{"formula": "H/In2O3(111) (bixbyite, 6.8 atoms nm⁻² adsorbed on the clean surface)", "case": "1.78 nm² cell", "xc": "r2SCAN+rVV10", "remark": "a rebuilt layer, which a real surface needn't reach; electrons probably enter the slab's conduction band, so it's sensitive to the cell and method", "average Bader charge on added H atoms coordinated to 1 O [e]": 0.58, "mean H-O bond length for added H bonded to 1 O [angstrom]": 0.965}
{"formula": "a rearranged form of fluorinated rutile TiO2(110), with terminal F and bridging F, after adsorbing 0.9 HF per nm²", "case": "1.15 nm² cell", "xc": "r2SCAN+rVV10", "remark": "sensitive to the slab's thickness", "average Bader charge on added H atoms coordinated to 1 O [e]": 0.64, "mean H-O bond length for added H bonded to 1 O [angstrom]": 0.971}
{"formula": "bare HfO2(001) (monoclinic, rearranged, 8.5 HCl adsorbed per nm²)", "case": "1.05 nm² cell", "xc": "r2SCAN+rVV10", "remark": "a rebuilt layer, which a real surface needn't reach", "average Bader charge on added H atoms coordinated to 1 O [e]": 0.64, "mean H-O bond length for added H bonded to 1 O [angstrom]": 0.975}
{"formula": "fluorinated α-Al2O3(0001), with 15.3 bridging F per nm², after adsorbing 0.7 HF per nm²", "case": "1.37 nm² cell", "xc": "r2SCAN+rVV10", "average Bader charge on added F atoms coordinated to 1 H [e]": -0.73, "mean F-H bond length for added F bonded to 1 H [angstrom]": 0.924}
{"formula": "F-covered Mo(110) at a coverage of 3.6 F atoms/nm², starting from the clean surface", "case": "0.84 nm² cell", "xc": "r2SCAN+rVV10", "average Bader charge on added F atoms coordinated to 3 Mo [e]": -0.76, "mean F-Mo bond length for added F bonded to 3 Mo [angstrom]": 2.235}
{"formula": "β-Si3N4(0001) with 6.0 F and 6.0 NH per nm², after replacing 4.0 N per nm² by 3 F each", "case": "1.50 nm² cell", "xc": "r2SCAN+rVV10", "remark": "a rebuilt layer, which a real surface needn't reach", "average Bader charge on added F atoms coordinated to 1 Si [e]": -0.87, "mean F-Si bond length for added F bonded to 1 Si [angstrom]": 1.578}
{"formula": "initially clean monoclinic ZrO2(-111) with 10.5 HF per nm² adsorbed", "case": "1.33 nm² cell", "xc": "r2SCAN+rVV10", "remark": "a rebuilt layer, which a real surface needn't reach", "average Bader charge on added H atoms coordinated to 1 O [e]": 0.64, "mean H-O bond length for added H bonded to 1 O [angstrom]": 0.976}
{"formula": "Br-covered Ru(0001) at a coverage of 11.9 Br atoms/nm², starting from the clean surface", "case": "0.76 nm² cell", "xc": "r2SCAN+rVV10", "remark": "a rebuilt layer, which a real surface needn't reach", "mean net Bader charge on added Br coordinated to 2 Ru and lying more than 0.6 Å below at least one of them [e]": -0.32, "mean Br–Ru bond distance for added Br coordinated to 2 Ru and lying more than 0.6 Å below at least one of them [angstrom]": 2.498}
{"formula": "Si0.5Ge0.5(100)(2×1) with one Cl per dimer atom, after Cl-to-F exchange of 4.9 Cl/nm²", "case": "1.23 nm² cell", "xc": "r2SCAN+rVV10", "remark": "a rebuilt layer, which a real surface needn't reach; one random arrangement of the alloy", "average Bader charge on added F atoms coordinated to 1 Si [e]": -0.87, "mean F-Si bond length for added F bonded to 1 Si [angstrom]": 1.585}
{"formula": "initially bare RuO2(110), after replacing 7.7 O per nm² by 2 Cl each", "case": "1.18 nm² cell", "xc": "r2SCAN+rVV10", "remark": "a rebuilt layer, which a real surface needn't reach; its electronic state is in doubt", "average Bader charge on added Cl atoms coordinated to 2 Ru [e]": -0.39, "mean Cl-Ru bond length for added Cl bonded to 2 Ru [angstrom]": 2.354}
{"formula": "amorphous InGaZnO4 with 7.7 HF nm⁻² adsorbed on the clean surface", "case": "1.16 nm² cell", "xc": "r2SCAN+rVV10", "remark": "a rebuilt layer, which a real surface needn't reach; one patch of a glass that a learned potential made", "average Bader charge on added H atoms coordinated to 1 O [e]": 0.62, "mean H-O bond length for added H bonded to 1 O [angstrom]": 0.977}
{"formula": "Cl-covered Al(111) at a coverage of 14.5 Cl atoms/nm², starting from the clean surface", "case": "0.83 nm² cell", "xc": "r2SCAN+rVV10", "remark": "a rebuilt layer, which a real surface needn't reach", "average Bader charge on added Cl atoms coordinated to 1 Al [e]": -0.81, "mean Cl-Al bond length for added Cl bonded to 1 Al [angstrom]": 2.081}